First-principles data

* Ge/ZnxCd1−xS (x = 0.625) heterojunction, coherently strained to (110)-oriented Ge: HSE06+SOC (remark: this method failed a lab check: barrier for electrons) conduction band offset ΔEc (positive if lower in the first layer) -0.172 eV
* Cr3Zr on amorphous Al2O3: r2SCAN (remark: a learned potential made the glass) Φm,vac (separated metal slab) 3.446 eV, work of adhesion Wad for rigid separation 3.035 J/m²
* crystalline AlNb on amorphous HfO2: r2SCAN (remark: a learned potential made the glass) Φm,vac (separated metal slab) 4.172 eV, work of adhesion Wad for rigid separation 2.578 J/m²
* NbO/BeTe(110) Schottky contact: r²SCAN with HSE06 band edges (remark: this method failed its lab check) electron Schottky barrier 2.03 eV, hole Schottky barrier 0.37 eV
* V3B2/ZnTe(001) Schottky contact: r2SCAN interface energy 2.02 J/m²
* PdH on 4H-SiC(0001): r2SCAN interface energy -0.18 J/m²
* ScGa2/ZnO(10-10) Schottky contact: r2SCAN interface energy -0.72 J/m²
* P3221 SiO2(10-10)/ML MoS2 interface: r²SCAN+rVV10 (remark: an idealized interface; this method failed its lab check) static (relaxed-ion) inverse interfacial capacitance -7.2 m²/F, extra SiO₂-equivalent thickness with electronic and lattice screening -2.5 Å
* Pt on SiGe(001): r²SCAN with HSE06 band edges (remark: this method failed a lab check: a barrier's change between two contacts on one III–V crystal; this method failed a lab check: a barrier's change between two nitrides or other such compounds on Si or Ge) electron Schottky barrier 0.93 eV, hole Schottky barrier 0.10 eV
* ErAs/BeTe(110) Schottky contact: r2SCAN interface energy -0.21 J/m²
* Si1−xGex (x = 0.9375)/InxGa1−xP (x = 0.375) heterojunction, coherently strained to (110)-oriented AlAs0.5P0.5: HSE06+SOC valence band offset ΔEv (positive if lower in the second layer) 1.001 eV, calculated band gap of the first layer 0.679 eV
* P63/mmc BN(0001) on Cmcm NaAlF4(010): r²SCAN+rVV10 interfacial work of separation 0.29 J/m², shortest nearest-neighbour distance across the interface 2.86 Å, interface dipole Δ 0.14 eV
* ML ZrS3 on a TiS2 electrode: r²SCAN+rVV10 work of adhesion W_adh for rigid separation 0.274 J/m², interlayer distance 3.262 Å, contact work function 5.969 eV, sheet-induced vacuum level shift -0.212 eV
* NiSi2 on Cd2SeTe(110): r²SCAN with HSE06 band edges (remark: this method failed a lab check: a barrier's change between two contacts on one III–V crystal; this method failed a lab check: a barrier's change between two nitrides or other such compounds on Si or Ge) electron Schottky barrier 0.10 eV, hole Schottky barrier 1.00 eV
* PtSi3/amorphous Al2O3 interface: r2SCAN (remark: a learned potential made the glass; this method failed a lab check: effective work function on HfO₂) effective work function (EWF) 4.123 eV
* Ia-3 Y2O3(110)/Pnma GaO2H(100) interface: r²SCAN+rVV10 interfacial work of separation 1.03 J/m², shortest nearest-neighbour distance across the interface 0.97 Å, interface dipole Δ -1.99 eV
* KTaxNb1−xO3 (x = 0.75)/Y0.5Bi0.5Al0.25Sc0.75O3 heterojunction, coherently strained to (001)-oriented Y0.5Bi0.5Al0.25Sc0.75O3: a dielectric-dependent hybrid+SOC valence band offset ΔEv (positive if lower in the second layer) -1.171 eV, calculated band gap of the first layer 3.533 eV, calculated band gap of the second layer 4.065 eV
* F-43m ZnSe(110)/P-4m2 AlInAs2(112) [zincblende (110)] junction, fit 2: r²SCAN+rVV10 with HSE06 band edges (remark: not checked against measurements) valence band offset ΔEv (positive if lower in the substrate) -0.79 eV, conduction band offset ΔEc (positive if lower in the substrate) 0.15 eV
* 4H-SiC channel with an amorphous Y0.7Hf0.3ON0.43 dielectric: r²SCAN with hybrid band edges (remark: a learned potential made the glass) valence-band offset ΔEv (barrier for holes) 1.126 eV
* PtCoO2/AlGaN2(0001) Schottky contact: r²SCAN with HSE06 band edges (remark: this method failed its lab check) electron Schottky barrier 1.05 eV, hole Schottky barrier 3.14 eV
* In0.5Ga0.5As0.9375Sb0.0625/Al0.625Ga0.375As0.3125Sb0.6875 on In0.6875Al0.3125As(001): HSE06+SOC conduction band offset ΔEc (positive if lower in the first layer) 1.108 eV, valence band offset ΔEv (positive if lower in the second layer) -0.158 eV, calculated band gap of the first layer 0.455 eV, calculated band gap of the second layer 1.405 eV
* Sb2Te3/GeI2 bilayer: r²SCAN+rVV10 with HSE06 band edges (remark: this method failed a lab check: barrier for holes) valence band offset ΔEv (positive if lower in the top layer) -1.104 eV
* ZrNI/MgAl2Se4 bilayer: r²SCAN+rVV10 with HSE06 band edges (remark: this method failed a lab check: barrier for holes) valence band offset ΔEv (positive if lower in the top layer) -0.010 eV
* Pm-3m TmIn3(100)/P6/mmm HfB2(10-11) interface: r²SCAN+rVV10 interfacial work of separation 2.72 J/m², shortest nearest-neighbour distance across the interface 2.50 Å, Φ(film) − Φ(substrate) -0.71 eV
* crystalline TaTiC2 on amorphous Al2O3: r2SCAN (remark: a learned potential made the glass; this method failed its lab check) effective work function (EWF) 4.208 eV
* Al impurity on the Si site at the interface between C54-phase TiSi2(010) and Si(001), 1.35×10¹⁴ per cm²: HSE06 (remark: the contact is strongly strained; an idealized interface; the same calculation in r2SCAN failed its lab check) energy of the substitutional solute deep inside the Si region, relative to the primary interface site 1.85 eV, E(Si site, 3rd atomic layer of Si) − E(main interface site) 0.73 eV, ΔE vs. main interface site (Si site, atomic layer 1 of Si) 0.00 eV, ΔE(X_Si, bulk C54-TiSi2), referenced to the main interface site 0.93 eV
* F-43m CdS(110)/I-42d CdGeAs2(110) interface: r²SCAN+rVV10 interfacial work of separation 1.16 J/m², smallest atom-to-atom distance between the two slabs 2.35 Å, interface dipole Δ 0.17 eV
* CuPt on amorphous Al2O3: r²SCAN with HSE06 band edges (remark: a learned potential made the glass; doubtful) hole Schottky barrier 3.437 eV
* I4/mmm ZrH2(101)/Pmn21 Cu3AsS4(110): r²SCAN+rVV10 with HSE06 band edges (remark: this method failed a lab check: a barrier's change between two metals on one substrate) electron Schottky barrier 0.40 eV, hole Schottky barrier 0.57 eV
* InAs/In0.125Al0.4375Ga0.4375Sb heterojunction, coherently strained to (001)-oriented Al0.125Ga0.875Sb: HSE06+SOC conduction band offset ΔEc (positive if lower in the first layer) 1.288 eV, valence band offset ΔEv (positive if lower in the second layer) -0.462 eV, calculated band gap of the first layer 0.251 eV, calculated band gap of the second layer 1.077 eV
* AuPb2/AlGaSb2(001) Schottky contact: r²SCAN with HSE06 band edges (remark: this method failed its lab check) electron Schottky barrier 0.62 eV, hole Schottky barrier 0.22 eV
* crystalline Nb3Pt/amorphous ZrO2 interface, with 7 interfacial O atoms per nm²: r2SCAN (remark: a learned potential made the glass; this method failed its lab check) effective work function (EWF) 4.030 eV